First-principles data

Compound, Space group, Case, Functional, ΔE_H (RPBE) [eV], RPBE adsorption energy of CH3 [eV], RPBE adsorption energy of H relative to that of CH3 [eV]
orthorhombic Ge2MoNbSb2, "Pmma, no. 51", (001) slab, RPBE, -0.08, 0.88, -0.96